Calculated properties

With r2SCAN+rVV10, we obtain for cubic ZnTe(110)/cubic TiPtGe(110) a work of interfacial separation of 2.03 J/m2, a minimum atom–atom distance between film and substrate of 2.43 Å and an interface dipole potential of -0.28 eV.
With HSE06+SOC, we obtain for the interface of In<sub>0.1875</sub>Al<sub>0.8125</sub>As<sub>0.125</sub>Sb<sub>0.875</sub> with AlSb on InAs(001) a band offset CBM(second layer) − CBM(first layer) of -0.011 eV, a band offset VBM(first layer) − VBM(second layer) of 0.058 eV, a theoretical bandgap of the first layer of 1.372 eV and a theoretical bandgap of the second layer of 1.419 eV.
With r2SCAN+rVV10, we obtain for cubic Al(111)/orthorhombic MgSiN<sub>2</sub>(100) a minimum atom–atom distance between film and substrate of 1.89 Å and an interface dipole potential of 0.65 eV.
Calculations on the LuSi/Si(110) interface, with segregated Sb with r2SCAN with HSE06 band edges (remark: this method failed its lab check) yield a Schottky barrier height for electrons of 0.29 eV and a Schottky barrier height for holes of 0.83 eV.
Calculations on P213 CoSi(100) on Pm-3m LaMg(100) with r2SCAN+rVV10 yield a work of interfacial separation of 2.87 J/m2, a minimum atom–atom distance between film and substrate of 2.53 Å and a work function difference (film minus the substrate) of 2.09 eV.
Calculations on In0.9375Al0.0625As0.9375Sb0.0625/In0.6875Al0.1875Ga0.125As on InP(110) with HSE06+SOC yield a band offset CBM(second layer) − CBM(first layer) of 0.160 eV, a band offset VBM(first layer) − VBM(second layer) of 0.266 eV, a theoretical bandgap of the first layer of 0.389 eV and a theoretical bandgap of the second layer of 0.816 eV.
With r2SCAN+rVV10, we obtain for Pnma Cr3C2(100) on P63/mmc MoSe2(0001) (remark: this method failed a lab check: work of separation) a work of interfacial separation of 1.43 J/m2.
With r2SCAN+rVV10 with HSE06 band edges, we obtain for a Cs2PtCl6(111)/hexagonal MoTe2(0001) heterostructure a band offset VBM(film) − VBM(substrate) of -2.32 eV and a band offset CBM(film) − CBM(substrate) of -0.37 eV.
With a dielectric-dependent hybrid+SOC, we obtain for the interface of Ba<sub>0.5</sub>Sr<sub>0.5</sub>HfO<sub>3</sub> with LaYO<sub>3</sub> on Ba<sub>0.5</sub>Sr<sub>0.5</sub>HfO<sub>3</sub>(001) a band offset VBM(first layer) − VBM(second layer) of -0.337 eV, a theoretical bandgap of the first layer of 6.000 eV and a theoretical bandgap of the second layer of 6.856 eV.
With r2SCAN+rVV10, we obtain for P63/mmc Mg(0001) on C2/c CaGa4O7(100) a minimum atom–atom distance between film and substrate of 1.96 Å and an interface dipole potential of 0.02 eV.
Calculations on hexagonal Ti<sub>2</sub>GaN(0001)/hexagonal Ti<sub>2</sub>AlN(0001) with r2SCAN+rVV10 yield a work of interfacial separation of 5.41 J/m2, a minimum atom–atom distance between film and substrate of 2.75 Å and a work function difference (film minus the substrate) of -0.66 eV.
Calculations on a film of tetragonal Ca<sub>4</sub>Bi<sub>2</sub>O(001) on orthorhombic SrIn<sub>2</sub>O<sub>4</sub>(001) with r2SCAN+rVV10 with HSE06 band edges yield a band offset VBM(film) − VBM(substrate) of 4.21 eV and a band offset CBM(film) − CBM(substrate) of 1.64 eV.